Computed values

Q: What does PBEsol on r2SCAN geometries give for the recoil ejection of Si(OH) from the surface of α-cristobalite SiO2(101) with 4.9 single silanols per nm² (surface-normal impulse toward the vacuum on all of Si(OH), linked to the slab by 3 Si–O bonds, its Si located 1.59 Å below the uppermost atom, 1.63 nm² cell at 0 K) (remark: not checked against measurements)?
A: The frozen-atom removal energy (to take neutral Si(OH) far away with every atom frozen) is 16.23 eV.

Q: What does PBEsol ΔSCF on r2SCAN+rVV10 geometries give for a surface Al atom (bonded to 3 O, and to Cl of the adsorbate; 0.4 Å above the adsorbate-free surface's top heavy atom; one of 3 alike) beside intact adsorbed TiCl4 on clean (0001)-oriented α-Al2O3 surface (0.73 nm⁻² coverage) (remark: its lab check passed, but had no case like this; partly dissociated, with a bond stretched by over 18%)?
A: The core-level Al 2p3/2 binding-energy shift (relative to the substrate's own line) is 0.41 eV.

Q: What does HSE give for missing O atom with N added, near the boundary of amorphous SiO2 on amorphous InGaZnO4 (model 2) (0.5 angstroms inside the InGaZnO4 (amorphous) from interface 2) (remark: one site in one model)?
A: The net spin moment (charge state -1) is 0.00 μB, the length of the N atom's shortest bond, to Si (charge state -1) is 1.725 Å and the intrinsic atomic orbital (IAO) charge of the N atom (charge state -1) is -1.17 e.

Task: estimate the r2SCAN+rVV10 result for wurtzite GaN with B on 16.7% of the cation sites ((0001) film at 0% biaxial strain, one quasi-random Ga40B8N48 cell) (remark: not checked against measurements).
Answer: lattice constant a 3.070 Å and lattice constant c 5.040 Å

Q: What does r2SCAN+rVV10 give for chlorine atom bound to the bare silver(111) surface (adsorbate density 0.87 nm^-2)?
A: The shortest bond from adsorbate Cl to surface Ag is 2.63 Å.

Q: What does r2SCAN+rVV10 give for a pseudomorphic Pd overlayer on Cu(111)?
A: The biaxial misfit strain (positive if stretched) (against its own fcc (111)) is -8.5 %.

Task: estimate the transition-state theory on r2SCAN+rVV10 (no better than guessing on published processes) result for the initial uptake of tetrakis(ethylmethylamido)hafnium with no inhibitor on clean (110) surface of tungsten in comparison with amorphous SiO2 bearing 4.1 OH per square nanometer (under 10 Pa of precursor) (remark: this method missed its lab check on sticking probabilities; first steps on ideal surfaces, not a film's selectivity; one patch of a glass that a learned potential made; the slab has a lower form; this approach missed its lab check on selectivity; uptake on SiO2 may be too high; uptake on W(110) may be too high).
Answer: log10 of the uptake rate on W(110) over that on SiO2 (150 °C) 0.0, log10 of the uptake rate on W(110) over that on SiO2 (250 °C) 0.0 and log10 of the uptake rate on W(110) over that on SiO2 (350 °C) 0.0

Q: What does r2SCAN + a Boltzmann size-effect model give for L12 HfIr3 (monocrystalline, zero surface specularity, mean over crystallographic orientations) (remark: not checked against measurements; its bulk resistivity comes from a calculation that missed its lab check)?
A: The thin-film resistivity at 295 K (5 nm thick) is 19.2 μΩ cm, the thin-film resistivity at 295 K (10 nm thick) is 15.0 μΩ cm, the thin-film resistivity at 295 K (20 nm thick) is 12.7 μΩ cm and the thin-film resistivity at 295 K (50 nm thick) is 11.4 μΩ cm.

Task: estimate the ωB97M-V//PBE0-D3(BJ) result for the gas-phase reaction AlMe(OMe)2 → AlMe(OMe) + OMe (remark: not checked against measurements).
Answer: bond dissociation enthalpy at 298 K 481.1 kJ/mol, Gibbs energy of reaction at 298 K and 1 bar 433 kJ/mol, Gibbs energy of reaction at 500 K and 1 bar 398 kJ/mol and Gibbs energy of reaction at 700 K and 1 bar 363 kJ/mol

Q: What does r2SCAN+rVV10 give for methoxo(methyl)bis(methylcyclopentadienyl)hafnium adsorbed on a full inhibitor layer of butanal (bound by butanal → C4H8O*; 0.9 per nm²) on NH2/NH-terminated amorphous Si3N4 (4.3 NH2/nm², 4.3 NH/nm²) (1.16 nm² supercell) (remark: not checked against measurements; one patch of a glass that a learned potential made; the slab has a lower form)?
A: The molecular adsorption energy (negative if bound) is -1.07 eV.

Q: What does r²SCAN give for Mo on Ni's site in amorphous Ni55W45 (mean over sites) (remark: not checked against measurements; a learned potential made the glass; only 2 sites gave a value; sites were chosen for an easy hop of the host's atom)?
A: The binding energy to a neighbouring Ni vacancy (positive if they attract) is 0.01 eV.

Task: estimate the HSE result for an O vacancy (charge +1; the missing O was bonded to 4 In; nearest metals In at 1.8 Å, In at 2.1 Å, In at 2.2 Å, In at 2.6 Å and In at 3.6 Å) in amorphous In-Ga-Zn oxide (In:Ga:Zn = 4:1:1) (remark: not checked against measurements; a learned potential made the glass).
Answer: energy relative to the mean of the two neighbouring charge states (positive if this form is never stable) 0.80 eV